r²SCAN gives InS [R-3m] a net magnetization of 0.00 Bohr magnetons per atom.